r²SCAN+rVV10 with HSE06 band edges gives a vertical MgAl2Se4/ZrSSe heterostructure of monolayers (remark: unreliable, as it has next to no gap; this method failed a lab check: barrier for holes) a hole barrier from the lower sheet into the upper of -0.884 eV.

r²SCAN+rVV10 with HSE06 band edges gives a vertical SnS2/HfS2 heterostructure of monolayers (remark: this method failed a lab check: barrier for holes) a hole barrier from the lower sheet into the upper of 0.504 eV.

r²SCAN+rVV10 with HSE06 band edges predicts that a vertical CaFI/HfS2 heterostructure of monolayers (remark: this method failed a lab check: barrier for holes) has a hole barrier from the lower sheet into the upper of 0.156 eV.

r²SCAN+rVV10 with HSE06 band edges gives a vertical YOBr/PtSeS heterostructure of monolayers (remark: this method failed a lab check: barrier for holes) a hole barrier from the lower sheet into the upper of 1.33 eV.

r²SCAN+rVV10 with HSE06 band edges predicts that a vertical WSe2/GaSe heterostructure of monolayers (remark: this method failed a lab check: barrier for holes) has a hole barrier from the lower sheet into the upper of -1.09 eV.

r²SCAN+rVV10 with HSE06 band edges gives a vertical TiNBr/Bi2Te2S heterostructure of monolayers (remark: unreliable, as it has next to no gap; this method failed a lab check: barrier for holes) a hole barrier from the lower sheet into the upper of 1.21 eV.

r²SCAN+rVV10 with HSE06 band edges predicts that PbBi2Te4 on HfNBr (remark: this method failed a lab check: barrier for holes) has a hole barrier from the lower sheet into the upper of -1.45 eV.

r²SCAN+rVV10 with HSE06 band edges predicts that InOBr on GeSe (remark: this method failed a lab check: barrier for holes) has a hole barrier from the lower sheet into the upper of 2.95 eV.